Calculated properties

* Ba2Nb2O7 in C2/m, -3% uniaxial strain along [010]: DFT (LDA) calculated band gap E_g 4.18 eV